With r2SCAN, we obtain for dimanganese phosphide (Mn2P) [P4/nmm, No. 129] an imaginary part of the interband dielectric function at 3 eV of 13 and an imaginary part of the interband dielectric function at 5 eV of 8.2.

Calculations on PaSc2Co2 [Immm, No. 71] with r2SCAN yield an imaginary part of the interband dielectric function at 3 eV of 19 and an imaginary part of the interband dielectric function at 5 eV of 10.